Formula  Space group  Functional  Remark  Energy of mixing ΔE_mix (reference states: GaAl5Sb6 and GaAl5As6, both in space group Pm) [meV per atom]
Al5GaSb5As  No. 6  PBE  doubtful: it includes the strain energy of another functional's geometry  18.40
Al5GaSbAs5  No. 6  PBE  doubtful: it includes the strain energy of another functional's geometry  17.10